Simulation summary

Formula, Symmetry, Case, Method, a [Å], c [Å], Crystal density [g/cm^3], Mean nearest-neighbour distance [Å], experiment
Mn2Ga2S5, P-3m1, spin-paired calculation, r2SCAN+rVV10, 3.552, 14.23, 4.374, 2.248, "Mn2Ga2S5 (trigonal, P-3m1): a = 3.72, c = 15.24 Å (single crystal), density 3.73 g/cm³"